r2SCAN shifted to the HSE06 gap run on Ba2CuFO2 (R-3m) finished: refractive index at long wavelengths = 1.82, electronic permittivity = 3.31, refractive index at 589 nm = 1.87, birefringence at long wavelengths = 0.077, birefringence at 589 nm = 0.095, Abbe number = 21
DFT (r2SCAN) run on B4MgW (P6/mmm) finished: volume = 9.0 Å³/atom
DFT (r2SCAN) run on Ru4Ta3Zn (P4/mmm) finished: volume = 15.1 Å³/atom
hybrid DFT (HSE06) run on Bi15O48Ti12Y (P1) finished: calculated band gap with spin-orbit coupling = 3.34 eV
DFT (r2SCAN) run on Sc2Ir5GeB2 (P4/mbm) finished: colour CIELAB (L*) = 75, colour CIELAB (a*) = -2, colour CIELAB (b*) = -1, colour CIELAB (C*) = 2
DFT (r2SCAN) run on AgCl6NaZn2 (C2/c) finished: r2SCAN gap without the coupling = 3.15 eV
DFT (r2SCAN) run on Mg2ZrIr (F-43m) finished: unscreened plasma energy of free electrons = 2.86 eV, lowest plasmon = 13.50 eV, sunlight absorbed by an opaque piece = 51 %, daylight through a 10 nm film = 15 %, mean interband ε2 from 800 to 2500 nm = 15
r2SCAN+rVV10 run on Br4HgInLi (C2/m) finished: band centre from the valence band top (filled shells, Br 4p) = -2.50 eV
DFT (r2SCAN) run on AlNNiSc (P4/nmm) finished: nearest neighbours (Al–N) = 1.89 Å, nearest neighbours (Sc–N) = 2.11 Å, nearest neighbours (Ni–Al) = 2.34 Å
DFT (r2SCAN) run on Y2Ni3B6 (Cmmm) finished: magnetisation = 0.058 T, spin polarisation at Fermi level = 17 %
r2SCAN shifted to the HSE06 gap run on Ga2GeO5 (Pnnm) finished: refractive index at 589 nm (along a) = 1.77, refractive index at 589 nm (along b) = 1.78, refractive index at 589 nm (along c) = 1.77
DFT (r2SCAN) run on Y3Pd4Ge4 (Immm) finished: electrons per atom (filled shells, Ge 4p) = 3.0, band centre from the Fermi level (filled shells, Ge 4p) = -3.11 eV
hybrid DFT (HSE06) run on ClGaHgSe (P3m1) finished: calculated least direct gap = 2.43 eV, calculated band gap with spin-orbit coupling = 1.61 eV, calculated least direct gap with spin-orbit coupling = 2.41 eV
DFT (r2SCAN) run on Cu7Ag (C2/m) finished: plasma frequency = 8.46 eV, rms Fermi velocity = 10.9 ×10⁵ m/s, resistivity times mean free path = 7.68 ×10⁻¹⁶ Ω m², lowest plasma frequency = 8.15 eV, highest plasma frequency = 8.72 eV, resistivity times mean free path along best axis = 7.25 ×10⁻¹⁶ Ω m²
DFT (r2SCAN) run on MnPdPtSc (Pmmm) finished: electrons per atom (filled shells, Sc 3d) = 1.8, band centre from the Fermi level (filled shells, Sc 3d) = -3.24 eV, electrons per atom (filled shells, Mn 3d) = 5.5, band centre from the Fermi level (filled shells, Mn 3d) = -3.32 eV, electrons per atom (filled shells, Pd 4d) = 9.3, band centre from the Fermi level (filled shells, Pd 4d) = -3.75 eV
DFT (r2SCAN) run on Cu4Zn2Zr3 (P-3m1) finished: mean Bader basin volume (Zr) = 14.9 Å³, mean Bader basin volume (Cu) = 16.3 Å³, mean Bader basin volume (Zn) = 15.8 Å³
DFT (r2SCAN) run on Zr3GaCN (P-3m1) finished: plasma frequency = 2.96 eV, rms Fermi velocity = 3.78 ×10⁵ m/s, resistivity times mean free path = 22.8 ×10⁻¹⁶ Ω m², lowest plasma frequency = 1.86 eV, highest plasma frequency = 3.37 eV, resistivity times mean free path along best axis = 17.7 ×10⁻¹⁶ Ω m²
hybrid DFT (HSE06) run on O8PaSi2Th (I-4m2) finished: calculated least direct gap = 3.09 eV
r2SCAN+rVV10 shifted to the HSE06 gap run on C20H24N4O6 (P-1) finished: refractive index at 589 nm (at 39° from c) = 1.55, refractive index at 589 nm (at 41° from b) = 1.76, refractive index at 589 nm (at 51° from c) = 1.85
r2SCAN+rVV10 shifted to the HSE06 gap run on AlCa11Sb9 (Iba2) finished: refractive index at 589 nm (along a) = 4.37, refractive index at 589 nm (along b) = 5.23, refractive index at 589 nm (along c) = 4.30
r2SCAN+rVV10 run on SSe3Sn2 (P-1) finished: volume = 26.0 Å³/atom
DFT (r2SCAN) run on Ni2ZrIn (Pmma) finished: interband ε2 (0.5 eV) = 50, interband ε2 (0.75 eV) = 51, interband ε2 (1 eV) = 47, interband ε2 (1.25 eV) = 38, interband ε2 (1.5 eV) = 31, interband ε2 (2 eV) = 21
DFT (r2SCAN) run on Ca4Ga3Ge (Pmm2) finished: electrons per atom (filled shells, Ge 4p) = 3.7, band centre from the Fermi level (filled shells, Ge 4p) = -1.98 eV
DFT (r2SCAN) run on Nb2NiP (P2_1/m) finished: mean Bader charge (Nb) = 1.11 e, mean Bader charge (Ni) = -0.89 e, mean Bader charge (P) = -1.33 e